Simulation summary

| Compound | Space group | Case | Functional | Result |
|---|---|---|---|---|
| Re8CrFeSi6 | I-42m | - | DFT-r2SCAN | energy of formation -0.15 eV per atom |
| Rb2CaZn2Se3S | Cm | - | DFT-r2SCAN | volume 27.5 Å³ per atom |
| Cu2MoSe4 | I-42m | - | DFT-HSE06 | mean electron mass 1.17 electron masses |
| RhNbO4 | P2/c | - | r²SCAN+D3(BJ) | calculated smallest direct gap 0.920 eV |
| Rh2Co | - | (0001) thin film, about 13 Å thick ({111} on the underlying cubic axes) | DFT-HSE06 | calculated band gap 0.00 eV |
| ScMoO4F | C2/m | (110) surface plane, 10.5 Å film | DFT-HSE06 | mean distance to the nearest neighbour 1.795 Å; distance between the film's outermost nuclei 11.92 Å; shortest distance between two atoms 1.683 Å |
| Ba2Ir2BSn2 | C2/m | - | HISS | density of states within about 0.4 eV of the Fermi level 0.287 states/eV per atom |
| Cu3PS4 | Pmn21 | I substituting for S (site 2 of 3), 6.25% I | DFT-HSE06 | calculated widest gap near the Fermi level 0.844 eV; calculated gap between filled and empty levels 0.844 eV; net spin moment of the cell 1 μB; largest spin moment on one atom 0.222 μB |